| Crystal | Case | Theory | Remark | Precursor-state adsorption energy before reaction (negative = bound) [eV] | Energy of the separated products relative to the separated reactants [eV] | pre-desorption reaction energy, from separated reactants to adsorbed products [eV] | E_des (product) [eV] |
|---|---|---|---|---|---|---|---|
| H-terminated Si(001)-(2×1) stepped surface whose SB step edges are not rebonded | reaction BCl3(g) + H* → BCl2* + HCl(g) (exchange with a surface group; the two bonds swap partners) at a surface Si atom at a step's edge, 4.73 nm² cell | HSE06-D3(BJ)//r²SCAN+rVV10 | not checked against measurements | -0.39 | 0.45 | 0.24 | 0.22 |
| H-passivated Ge(111) | reaction Si2H6(g) + H* → SiH3* + SiH4(g) (exchange with a surface group; the molecule's Si atom gives one of its own H atoms to the leaving group, and takes the surface's) at a surface Ge atom, 1.25 nm² cell | RPBE//r²SCAN+rVV10 | not checked against measurements | 0.19 | -0.19 | -0.10 | -0.10 |